Simulation summary

Sn4In2NiSc2(110) surface (space group #65) (12.4 Å slab) was studied in HSE (remark: doubtful: it includes the strain energy of another functional's geometry), where its surface energy σ equals 0.94 J/m².

Hg2AgBSe4(100) surface (space group #82) (8.6 Å slab) was studied in r²SCAN, where its CBM depth below vacuum equals 4.24 eV.

Within GGA-PBEsol, Cs2Mg2KTlTe4 (space group Cm) is found to have a calculated band gap of 1.68 eV.

A (010)-oriented slab of Sc6SiSe5 (approx. thickness: 12 Å, orientation: {110} (parent cubic basis), substitution: Y for outermost Sc) was studied in GGA-PBEsol, where its density of states within about 0.2 eV of the Fermi energy equals 0.552 states/eV per atom.

An atomically thin sheet of SnHfS4 (space group #11) (2-layer-thick film) was studied in SevenNet-0+D3(BJ) (machine-learned potential), where its cleaving energy equals 0.36 J/m².

A neutral Ge vacancy (site 2 of 2) in Hf2Ge (space group P-62m) (27-atom cell) was studied in HSE12s, where its density of states within about 0.4 eV of the Fermi energy equals 0.450 states/eV per atom.

Within r2SCAN+rVV10, CrSr2N3(001) surface (space group #2) (6.0 Å slab) is found to have a surface energy σ of 1.11 J/m².

GaAuSe2(010) surface (space group #33) (8.5 Å slab) was studied in HSE, where its calculated band gap equals 2.54 eV.

Within GGA-PBEsol, YS2 (space group P21/c) is found to have a GH of 52.14 GPa, an isotropic Young's modulus in the Voigt–Reuss–Hill (VRH) scheme of 131.2 GPa, a ν_VRH of 0.258, a longitudinal sound velocity vl (polycrystalline) of 6.035 km/s, a speed of sound (shear waves, polycrystal) of 3.448 km/s and an elastic-constant Debye temperature TD of 425.1 K.

The (100) surface of HfAgGe2 (space group P4/nmm) (5.8 Å film) was studied in rev-vdW-DF2 (remark: doubtful: it includes the strain energy of another functional's geometry), where its surface energy σ equals 1.66 J/m².

Within WC, CoRu2Mo(11-20) surface (space group #187) (5.4 Å slab) is found to have a density of states within about 0.2 eV of the Fermi energy of 1.578 states/eV per atom, a spin polarization around the Fermi energy of -13.99 % and a maximum atom-resolved spin moment of 1.866 μB.

Within GGA-PBEsol, a Hf(Au) center in purple plague (AuAl2) (space group #225) (doped with 6.25% hafnium) (remark: doubtful: the k-mesh, or the interpolation on it, may be too coarse) is found to have a density of states within about 0.4 eV of the Fermi energy of 0.312 states/eV per atom.

Within GGA-PBEsol, an Al(Sn) center in BiSnCu (space group #216) (1-in-8 replacement) is found to have a calculated E_LUMO − E_HOMO of 0.000 eV.

A Ti(V) center in Al4VO7 (space group #63) (1-in-4 replacement) was studied in PBEsol+DMFT, where its maximum long-time d-shell magnetic moment in the paramagnetic phase equals 2.956 μB and its maximum instantaneous local moment of a d shell equals 3.010 μB.

Within HSE, PdNbTi2(110) surface (space group #123) (6.7 Å slab) is found to have a density of states within about 0.2 eV of the Fermi energy of 1.040 states/eV per atom.

Within r²SCAN, Mg7Sb (space group #187) (remark: doubtful) is found to have a density of states within about 0.4 eV of the Fermi energy of 0.394 states/eV per atom.

Within HSEsol, P substituting for S (site 1 of 3) in TiPt4S3Se7 (space group P3m1) (1 in 9) is found to have a density of states within about 0.4 eV of the Fermi energy of 0.096 states/eV per atom.

MnCaSi2O6 (space group #15) was studied in r²SCAN (remark: not the ground state), where its maximum atom-resolved spin moment equals 4.370 μB.

Within MACE-MPA-0 (machine-learned potential), CuTaTi (space group #129) is found to have a C44 of 64.30 GPa, a ν_VRH of 0.358, a longitudinal sound velocity vl (polycrystalline) of 4.713 km/s, a speed of sound (shear waves, polycrystal) of 2.219 km/s and an elastic-constant Debye temperature TD of 296.7 K.

Within GGA-PBEsol, RhRuTaGe(100) surface (space group #119) (8.0 Å slab) is found to have a work function of 4.64 eV.

A Nb(Hf) center in CoRuHfSc (space group #99) (1-in-8 replacement) was studied in GGA-PBEsol, where its substitutional energy equals 0.78 eV.

A neutral V(Se) center (3-fold site) in Ga2SSe2 (space group #8) (30-atom host supercell, chemical potentials taken from the elemental phases) was studied in MACE-MPA-0 (machine-learned potential), where its formation energy equals 2.78 eV.

CuNiAl12 (space group R-3) was studied in r²SCAN, where its reflectivity R(λ = 589 nm) equals 76.08 %, its optical constant n at 589 nm equals 2.728, its imaginary part of the refractive index at 589 nm equals 5.632, its optical constant n at 193 nm equals 0.390 and its imaginary part of the refractive index at 193 nm equals 2.393.

MnTaGe(10-10) surface (space group #189) (11.1 Å slab) was studied in GGA-PBEsol, where its work function equals 4.31 eV.

Ga4Au2Sc3 (space group #12) was studied in r²SCAN, where its closest atom–atom distance equals 2.497 angstrom.

Al2CuCo2(110) surface (space group #139) (4.0 Å slab) was studied in vdW-DF2 (remark: doubtful: it includes the strain energy of another functional's geometry), where its surface energy σ equals 1.18 J/m².

A Fe(Ga) center in chalcopyrite silver gallium diselenide (doped with 25% iron) was studied in HSE, where its total spin magnetic moment of the cell equals 5 μB and its maximum atom-resolved spin moment equals 3.891 μB.

Within GGA-PBEsol, the (001) surface of ZrNiSi (space group P4/nmm) (6.3 Å film) is found to have a work function of 3.03 eV.

Cd2OS(110) surface (space group #36) (7.0 Å slab) was studied in AM05 (remark: doubtful: the cells may differ in a second way, such as a distortion that only some of them made, so their differences needn't come from the stated change), where its CBM depth below vacuum equals 4.46 eV.

Within r²SCAN, Rh8Ta(110) surface (space group #139) (11.4 Å slab) is found to have a density of states within about 0.2 eV of the Fermi energy of 1.283 states/eV per atom.

Within LAK, an atomically thin sheet of Sn3MgO4 is found to have an E_vac − E_VBM of 5.22 eV.

Within GGA-PBEsol, a Zn(Pt) center (next to 4 Fe and 8 Pd) in Pd3Pt2Fe3 (space group #115) (doped with 12.5% zinc) is found to have a density of states within about 0.4 eV of the Fermi energy of 0.905 states/eV per atom, a spin polarization around the Fermi energy of -47.55 %, a total spin magnetic moment of the cell of 41.49 μB and a maximum atom-resolved spin moment of 2.985 μB.